Calculated properties

We ran DFT-r2SCAN on an O atom (bonded to 1 Ga and 3 Zn; to 1 Ga and 2 Zn without the defect; 3.20 Å from the defect) at an O vacancy holding two H (charge 0; as two H on metals; the missing O was bonded to 2 Ga and 2 Zn; nearest metals Ga at 1.8 Å, Zn at 2.1 Å, Ga at 2.7 Å, Zn at 2.7 Å and Zn at 3.6 Å) in amorphous InGaZnO4 of low density (5.24 g/cm³) (remark: such values missed their lab check; a learned potential made the glass; includes a lasting rearrangement of the glass) and found that its nuclear quadrupole coupling constant C_Q of ¹⁷O is -2.70 MHz and its asymmetry parameter of the nuclear quadrupole interaction is 0.43. When an O atom (bonded to 2 In and 2 Zn at 1.91 to 2.28 Å) in amorphous In-Ga-Zn oxide (In:Ga:Zn = 2:1:1) (defect-free, quenched sample 1) is calculated with DFT-r2SCAN (remark: such values missed their lab check; a learned potential made the glass; the sign means little, as η is near 1), the nuclear quadrupole coupling constant C_Q of ¹⁷O is 2.22 MHz and the asymmetry parameter of the nuclear quadrupole interaction is 0.94.